First-principles data

We ran B3LYP-D4/C-PCM on H3PO4-mediated Si–O bond hydrolysis in Si(OSiH3)F2–OSiH3 (SiO2 cluster model) in water (3 additional explicit H₂O, etchant at 1 mol L⁻¹, associative reaction path) (remark: this method missed its lab check) and found that its Gibbs energy rise at 25 °C (between the two points that set ωB97M-V's barrier) is 58.5 kJ/mol.

When the aqueous cleavage of the Zn-O bond of Zn(OH)(H2O)2-OSn(OH)3 (a cluster model of an oxide of In, Ga, Zn or Sn, such as IGZO or ITO) by water (hydrolyzed in pure water, 3 more waters included explicitly) is calculated with B3LYP-D4/C-PCM (remark: this method missed its lab check; the metal has fewer neighbors than in many solids, so may react far more easily than its film; the metal may hold too few waters; ωB97M-V's barriers on metals are below measured ones; forms with a further bridge, which can be much lower, were left out), the Gibbs energy rise at 25 °C (between the two points that set ωB97M-V's barrier) is 36.8 kJ/mol.

We ran B3LYP-D4/C-PCM on the aqueous cleavage of the Si-Ge bond of Si(GeH3)3-GeH3 (a cluster model of SiGe) by acid hydrolysis with H3O⁺ (3 further explicit waters, etchant at 1 mol/L, direct path with no adduct) (remark: this method missed its lab check; probably too high, as the hydronium must stay beside the bond; ωB97M-V's barriers for Ge and SiGe are far above those from measured etch rates) and found that its Gibbs energy rise at 25 °C (between the two points that set ωB97M-V's barrier) is 202.4 kJ/mol.

When the oxidative attack of H2O2 on the Si–Si bond of SiF3–SiH2F (a cluster representing silicon) in water (stepwise oxidation mechanism, 3 additional explicit waters, etchant concentration 1 mol/L) is calculated with B3LYP-D4/C-PCM (remark: this method missed its lab check), the Gibbs energy rise at 25 °C (between the two points that set ωB97M-V's barrier) is 25.6 kJ/mol.

When the Si–Si bond-breaking reaction of F⁻ with Si(OH)3-Si(GeH3)3, a cluster model for SiGe, in water (3 additional explicit H₂O, etchant at 1 mol L⁻¹, associative reaction path) is calculated with B3LYP-D4/C-PCM (remark: this method missed its lab check), the Gibbs energy rise at 25 °C (between the two points that set ωB97M-V's barrier) is 56.2 kJ/mol.

We ran B3LYP-D4/C-PCM on the Si–O bond-breaking reaction between H3PO4 and Si(OH)2F-OH with participation of H3O⁺ under aqueous conditions (associative route in 1 M pre-associated etchant with 3 extra explicit solvent waters) (remark: this method missed its lab check) and found that its Gibbs energy rise at 25 °C (between the two points that set ωB97M-V's barrier) is 38.1 kJ/mol.

We ran B3LYP-D4/C-PCM on the wet-etch step in which aqueous H2O2 breaks the Hf-O bond of the HfO2 cluster model Hf(OH)3-OHf(OH)3 while keeping its own O-O bond (1 M etchant, 3 more waters treated explicitly, bond from the metal to the incoming group forms first) (remark: this method missed its lab check; the metal has fewer neighbors than in many solids, so may react far more easily than its film; the metal may hold too few waters; ωB97M-V's barriers on metals are below measured ones; forms with a further bridge, which can be much lower, were left out) and found that its Gibbs energy rise at 25 °C (between the two points that set ωB97M-V's barrier) is 45.4 kJ/mol.

We ran B3LYP-D4/C-PCM on aqueous Si-O bond rupture in the Si(NH2)(OH)2-OSiH3 cluster model of Si oxynitride with H2PO4⁻ as the etching species (3 additional explicit H₂O, etchant at 1 mol L⁻¹, associative reaction path) (remark: this method missed its lab check; probably overstates the barrier, as another protonated group would leave first) and found that its Gibbs energy rise at 25 °C (between the two points that set ωB97M-V's barrier) is 61.6 kJ/mol.

We ran B3LYP-D4/C-PCM on the hydrolysis of the Si–N linkage of the SiF2-NH moiety in a ring-shaped silicon nitride model cluster, SiF2NH(SiH2NH), in water with H3O⁺ acting as the acid (3 extra explicit H2O, [etchant] = 1 M, direct route, no adduct) (remark: this method missed its lab check; rough, as its top isn't a saddle; ωB97M-V's Si-N barriers are far below those from measured etch rates) and found that its Gibbs energy rise at 25 °C (between the two points that set ωB97M-V's barrier) is 38.1 kJ/mol.

We ran B3LYP-D4/C-PCM on the aqueous cleavage of the In-As bond of In(OH)2(H2O)-AsH2 (a cluster model of InAs) by acid hydrolysis with H3O⁺ (2 further explicit waters, etchant at 1 mol/L, hydrolysis) (remark: this method missed its lab check; the metal has fewer neighbors than in many solids, so may react far more easily than its film; the metal may hold too few waters; ωB97M-V's barriers on metals are below measured ones) and found that its Gibbs energy rise at 25 °C (between the two points that set ωB97M-V's barrier) is 92.5 kJ/mol.

When aqueous-phase scission of the gallium–phosphorus bond in Ga(OH)2(H2O)-PH2 (a molecular model for GaP) by H3PO4 (1 M etchant, 4 more waters treated explicitly, bond from the metal to the incoming group forms first) is calculated with B3LYP-D4/C-PCM (remark: this method missed its lab check; the metal has fewer neighbors than in many solids, so may react far more easily than its film; the metal may hold too few waters; ωB97M-V's barriers on metals are below measured ones), the Gibbs energy rise at 25 °C (between the two points that set ωB97M-V's barrier) is 65.3 kJ/mol.

When aqueous-phase Si–H scission by NH2O⁻ in the Si(SiH3)2(OH)-H cluster model of Si (3 additional explicit H₂O, etchant at 1 mol L⁻¹, associative reaction path) is calculated with B3LYP-D4/C-PCM (remark: this method missed its lab check), the Gibbs energy rise at 25 °C (between the two points that set ωB97M-V's barrier) is 68.9 kJ/mol.